Calculated properties

Task: estimate the RPBE against the same mixture relaxed again result for hafnium monoxide (P$\bar{6}$2m, No. 189) (compare: mixture).
Answer: RPBE reaction energy for formation from the competing phases 138 meV per atom

Q: What does RPBE against the same mixture relaxed again give for Cs$_8$Pt (I4/m, No. 87) (compare: mixture)?
A: The RPBE reaction energy for formation from the competing phases is 78 meV per atom.

Task: estimate the RPBE against the same mixture relaxed again result for Ti7Ge2N10 (P-3m1) (compare: mixture).
Answer: RPBE reaction energy for formation from the competing phases 31 meV per atom

Task: estimate the RPBE against the same mixture relaxed again result for As$_2$GeSn$_2$ (R$\bar{3}$m, No. 166) (compare: mixture).
Answer: RPBE reaction energy for formation from the competing phases 94 meV per atom

Task: estimate the RPBE against the same mixture relaxed again result for NaLi2Sn (Fm-3m) (compare: mixture).
Answer: RPBE reaction energy for formation from the competing phases 33 meV per atom

Task: estimate the RPBE against the same mixture result for Ga$_3$O$_4$ (C2/m, No. 12) (compare: mixture).
Answer: RPBE reaction energy for formation from the competing phases -24 meV per atom

Q: What does RPBE against the same mixture relaxed again give for CHf$_4$N$_3$ (R$\bar{3}$m, No. 166) (compare: mixture)?
A: The RPBE reaction energy for formation from the competing phases is 15 meV per atom.

Q: What does RPBE against the same mixture relaxed again give for Li$_3$N$_6$O$_{10}$Y$_{13}$ (P4/mmm, No. 123) (compare: mixture)?
A: The RPBE reaction energy for formation from the competing phases is 69 meV per atom.